According to DFT (r2SCAN), the (100) surface of La2Ni2Ga (Cmmm) (3.9 Å film) has an average nearest-neighbor distance ⟨d_NN⟩ of 2.416 Å, a film thickness measured between the outermost atomic centers of 2.914 Å and a minimum distance between any two atoms of 2.325 Å. According to DFT (PBEsol), a (001) film of Rb (about 11 Å thick, with In for the outermost Rb) has an average nearest-neighbor distance ⟨d_NN⟩ of 3.566 Å, a height difference Δz between the highest and lowest atoms of 4.889 Å and a first-neighbor distance from a substitutional site to the film's host atoms of 3.566 Å. At the DFT (r2SCAN) level, the (110) face of TaWMo2 (P4/mmm, no. 123) (4.5-Å-thick slab) shows an average nearest-neighbor distance ⟨d_NN⟩ of 2.590 Å, a film thickness measured between the outermost atomic centers of 2.138 Å and a minimum distance between any two atoms of 2.560 Å. According to hybrid DFT (HSE06), the (100) surface of Bi3SbS6 (Cmc21) (10.9 Å film) has an average nearest-neighbor distance ⟨d_NN⟩ of 2.524 Å, a film thickness measured between the outermost atomic centers of 9.924 Å and a minimum distance between any two atoms of 2.417 Å. At the DFT (r2SCAN) level, the (010) face of NbV2C (Cmcm, no. 63) (13.2-Å-thick slab) shows an average nearest-neighbor distance ⟨d_NN⟩ of 2.245 Å, a film thickness measured between the outermost atomic centers of 12.19 Å and a minimum distance between any two atoms of 2.175 Å. According to r2SCAN+D3(BJ), a two-dimensional crystal of WMoS4 (Cm, no. 8) (layer number N = 1) has an average nearest-neighbor distance ⟨d_NN⟩ of 2.402 Å, a height difference Δz between the highest and lowest atoms of 3.118 Å, a lattice constant a of 3.172 Å and a b-axis length of 5.496 Å. At the DFT (PBEsol) level, a (110) film of Sc2CuS (about 10 Å thick (on the ordered crystal's own axes), with Lu for the outermost Sc) shows an average nearest-neighbor distance ⟨d_NN⟩ of 2.503 Å, a height difference Δz between the highest and lowest atoms of 9.943 Å and a first-neighbor distance from a substitutional site to the film's host atoms of 2.574 Å. According to DFT (PBEsol), the (010) face of Bi3SbTe6 (P21/m, no. 11) (6.5-Å-thick slab) has an average nearest-neighbor distance ⟨d_NN⟩ of 2.934 Å, a film thickness measured between the outermost atomic centers of 4.832 Å and a minimum distance between any two atoms of 2.775 Å. At the hybrid DFT (HSE06) level, the (100) face of BaCaCdPAs (Cmc21, no. 36) (4.4-Å-thick slab) shows an average nearest-neighbor distance ⟨d_NN⟩ of 2.693 Å, a film thickness measured between the outermost atomic centers of 5.953 Å and a minimum distance between any two atoms of 2.556 Å. At the DFT (r2SCAN) level, the (101) surface of La5Cu4Zn (P4/mmm) (7.1 Å film) shows an average nearest-neighbor distance ⟨d_NN⟩ of 2.805 Å, a film thickness measured between the outermost atomic centers of 5.839 Å and a minimum distance between any two atoms of 2.470 Å. According to DFT (PBEsol), a (101) surface slab of Lu2BiO2 (slab thickness of about 7 Å, indexed in the ordered cell, Lu atoms nearest the surface replaced with Sc) has an average nearest-neighbor distance ⟨d_NN⟩ of 2.258 Å, a height difference Δz between the highest and lowest atoms of 5.626 Å and a first-neighbor distance from a substitutional site to the film's host atoms of 1.934 Å. At the DFT (r2SCAN) level, the (110) face of PtAu3 (P4/mmm, no. 123) (8.1-Å-thick slab) shows an average nearest-neighbor distance ⟨d_NN⟩ of 2.805 Å, a film thickness measured between the outermost atomic centers of 6.215 Å and a minimum distance between any two atoms of 2.750 Å. At the hybrid DFT (HSE06) level, the (010) face of Pb4SnSe2Te3 (Imm2, no. 44) (9.5-Å-thick slab) shows an average nearest-neighbor distance ⟨d_NN⟩ of 3.007 Å, a film thickness measured between the outermost atomic centers of 6.429 Å and a minimum distance between any two atoms of 2.849 Å. At the DFT (r2SCAN) level, the (010) surface of MoPt5 (Cmmm) (17.7 Å film) shows an average nearest-neighbor distance ⟨d_NN⟩ of 2.715 Å, a film thickness measured between the outermost atomic centers of 15.59 Å and a minimum distance between any two atoms of 2.684 Å. According to DFT (PBEsol), a (010) film of Nb3Ru (about 9 Å thick ({110} on the underlying cubic axes), with Mo for the outermost Nb) has an average nearest-neighbor distance ⟨d_NN⟩ of 2.612 Å, a height difference Δz between the highest and lowest atoms of 6.592 Å and a first-neighbor distance from a substitutional site to the film's host atoms of 2.637 Å. According to DFT (PBEsol), a (11-20) surface slab of Pt2PdTe6 (approximately 10 Å in thickness, {10-10}-oriented in the parent hexagonal frame, sulfur in place of the outermost tellurium) has an average nearest-neighbor distance ⟨d_NN⟩ of 2.551 Å, a height difference Δz between the highest and lowest atoms of 8.245 Å and a first-neighbor distance from a substitutional site to the film's host atoms of 2.422 Å. According to DFT (r2SCAN), the (010) face of Sc2NiAs (Amm2, no. 38) (9.1-Å-thick slab) has an average nearest-neighbor distance ⟨d_NN⟩ of 2.558 Å, a film thickness measured between the outermost atomic centers of 7.599 Å and a minimum distance between any two atoms of 2.458 Å. At the hybrid DFT (HSE06) level, the (11-20) face of CsRbZn2P2 (P-3m1, no. 164) (4.1-Å-thick slab) shows an average nearest-neighbor distance ⟨d_NN⟩ of 2.632 Å, a film thickness measured between the outermost atomic centers of 4.562 Å and a minimum distance between any two atoms of 2.216 Å. According to HSE06+D3, a sheet of PtSSe (C2/m) (4 layers) has an average nearest-neighbor distance ⟨d_NN⟩ of 2.409 Å, a height difference Δz between the highest and lowest atoms of 18.66 Å and a mean interlayer d-spacing of 5.327 Å. At the DFT (r2SCAN) level, the (100) surface of Cu8Si (I4/mmm) (3.8 Å film) shows an average nearest-neighbor distance ⟨d_NN⟩ of 2.405 Å, a film thickness measured between the outermost atomic centers of 2.355 Å and a minimum distance between any two atoms of 2.354 Å. According to hybrid DFT (HSE06), the (100) face of Cd2HgS2Te (I-4m2, no. 119) (4.3-Å-thick slab) has an average nearest-neighbor distance ⟨d_NN⟩ of 2.516 Å, a film thickness measured between the outermost atomic centers of 4.793 Å and a minimum distance between any two atoms of 2.453 Å. According to DFT (PBEsol), a (110) surface slab of RaTe (ca. 13 Å thick, outermost radium exchanged for barium) has an average nearest-neighbor distance ⟨d_NN⟩ of 3.450 Å, a height difference Δz between the highest and lowest atoms of 9.971 Å and a first-neighbor distance from a substitutional site to the film's host atoms of 3.366 Å. According to rVV10, a sheet of PtTeSe4 (P-1) (2 layers) has an average nearest-neighbor distance ⟨d_NN⟩ of 2.626 Å, a height difference Δz between the highest and lowest atoms of 9.081 Å and a mean interlayer d-spacing of 5.871 Å. At the DFT (PBEsol) level, a (100) surface slab of Y2IrSi2 (slab thickness of about 13 Å, indexed in the ordered cell, Y atoms nearest the surface replaced with Sc) shows an average nearest-neighbor distance ⟨d_NN⟩ of 2.609 Å, a height difference Δz between the highest and lowest atoms of 11.77 Å and a first-neighbor distance from a substitutional site to the film's host atoms of 2.761 Å.